Simulation summary

formula, case, functional, remark, result
In-Ga-O in the amorphous phase (In:Ga at. ratio 1:2), "O atom (neighbours Ga at 1.96 Å (which has 5 O), Ga at 2.02 Å (5 O), In at 2.14 Å (5 O), Ga at 2.24 Å (6 O)), quenched sample no. 1, free of defects", LAK ΔSCF on r2SCAN geometries, not checked against measurements; a learned potential made the glass, ΔE_B(O 1s) with respect to the pristine-film O average 0.48 eV
amorphous ZrO2 on amorphous Al2O3, O atom (bonded to 2 Al at 1.75 to 2.05 Å and 1 Zr at 2.00 Å; 2.5 Å from the defect's centre; 0.5 Å into the amorphous Al2O3 from the interface) at an O vacancy (charge 0; 0.6 Å into the amorphous ZrO2 from the interface) in a stack, PBEsol ΔSCF on HSE06 geometries, atoms' shifts narrowly missed their lab check; one small model of the interface; includes this model's interface dipole, "O 1s CLS vs. mean BE inside defect-free a-ZrO₂ 0.85 eV; O 1s ΔBE (initial-state part, ref. mean BE inside a-ZrO₂ without the defect) 0.44 eV; final-state term in ΔE_B(O 1s), taking the interior mean of the defect-free amorphous ZrO₂ as zero 0.41 eV"
"a-InGaZnO₄ (low density, 5.24 g/cc)", O atom (of those within 4 Å) whose 1s level changes most at an O vacancy holding one H (charge -1; with two electrons trapped on metals), r2SCAN ΔSCF, "not checked against measurements; a learned potential made the glass; without the cell's charged background, about 0.2 eV higher per unit of positive charge; some sites may ionize in a larger cell; some sites include a lasting rearrangement of the glass; most sites are probably less stable than at charge +1", "average O 1s chemical shift for oxygen bonded to 1 In, 1 Ga and 1 Zn (4 sites, relative to the mean oxygen binding energy in the defect-free film) -0.35 eV"
non-crystalline In–Ga–Zn oxide with [In]:[Ga]:[Zn] = 2:1:1, "O atom (of a hydroxyl; neighbours In at 2.22 Å (which has 5 O), In at 2.30 Å (6 O), In at 2.45 Å (6 O); H at 0.986 Å; 0.99 Å from the defect) at interstitial H (charge +1; as a hydroxyl; nearest metals In at 2.6 Å, Ga at 2.6 Å, In at 2.6 Å, Ga at 2.6 Å and In at 2.9 Å)", r2SCAN ΔSCF, "a learned potential made the glass; includes a lasting rearrangement of the glass; without the cell's charged background, about 0.2 eV higher per unit of positive charge", ΔE_B(O 1s) with respect to the pristine-film O average 1.24 eV